PbMg4S3Se2 (space group Imm2), on the lattice of PbCd4S3Se2 / HSE06 / theoretical smallest direct gap 2.587 eV / hole mass (harmonic mean over directions) 2.531 m_e